Calculated properties

AgAuAl (Fmm2) by MACE-MPA-0 (machine-learned potential) => ΔH_mix relative to Au2Al (I4/mmm) and Ag2Al (I4/mmm) -23.90 meV atom⁻¹